Computed values

At the DFT (PBEsol) level, Ba3CaMg4P4H4 (No. 107) shows a heat of formation of -0.81 eV/atom.

At the HSE12 level, the (110) surface of Ni3Ga2Al (P4/mmm) (4.0 Å film) shows a theoretical energy band gap of 0.00 eV.